First-principles data

Within r²SCAN, Cu3RuO5 (copper ruthenium oxide) [P-1] (remark: the magnetic order is undecided) is found to have a net magnetization of 0.00 μB/atom. SrAlSbO4 [P2_1/c] was studied in r²SCAN, where its density ρ equals 4.67 g cm⁻³, its E_compound − E_competing phases equals 75 meV per atom and its atomization energy per atom equals 5.36 eV/atom. The (10-10) surface plane of Y6ZnGe2S14 [P3] was studied in r²SCAN, where its surface energy γ equals 0.69 J/m^2. FeVO4 [Pc] was studied in r2SCAN+U, where its spin-spiral energy gain over the lowest collinear state equals 0.0 meV per magnetic atom, its magnitude of the spin-spiral wave vector q equals 0 ° per nm, its deviation from collinearity of the nearest mutually rotated spins in the spin spiral equals 0.00 deg and its relative reduction in the energy cost of a spin twist due to competing magnetic couplings equals 75 %. BeSiN2 [R-3m] was studied in r²SCAN, where its bulk modulus K equals 289 GPa. Within r2SCAN+rVV10, Fe7Ge [C2/m] is found to have a mean atomic volume of 11.8 Å3/atom. Within r²SCAN, CaIn2Te4 (calcium indium telluride) [P4/nbm] is found to have a bulk modulus K of 26 GPa. Within r2SCAN+rVV10, Ag2Ge2RuS5 [P1] is found to have a mean atomic volume of 19.9 Å3/atom. Co2SbO6 [P-31m] was studied in r²SCAN, where its density ρ equals 6.59 g cm⁻³, its E_compound − E_competing phases equals 34 meV per atom, its atomization energy per atom equals 4.52 eV/atom and its density of states at the Fermi level equals 0.57 per eV per atom. Within r2SCAN+U, NaNiO2 [C2/c] is found to have a net magnetization of 0.00 μB/atom. Within r²SCAN, the Lu-Ta-Os-Sn compound LuTaOs4Sn2 [P4/mmm] is found to have a mean atomic volume of 16.8 Å3/atom. Within r²SCAN, InGeSi [I4/mmm] is found to have a net magnetization of 0.00 μB/atom. Li4Co2(PO4)F5 [Cmc2_1] was studied in r2SCAN+U, where its density ρ equals 3.36 g cm⁻³ and its E_compound − E_competing phases equals 69 meV per atom. Within r²SCAN, the (100) surface plane of AlBrF4 [P2_1/c] is found to have a surface energy γ of 0.38 J/m^2. Li5Cd4Al2VS12 [Pm] was studied in r²SCAN, where its density ρ equals 3.08 g cm⁻³, its E_compound − E_competing phases equals 26 meV per atom and its atomization energy per atom equals 3.63 eV/atom. Ga2AlSbTe6 [R-3m] was studied in r2SCAN+rVV10, where its density ρ equals 6.05 g cm⁻³, its E_compound − E_competing phases equals 132 meV per atom, its atomization energy per atom equals 2.99 eV/atom and its density of states at the Fermi level equals 0.34 per eV per atom.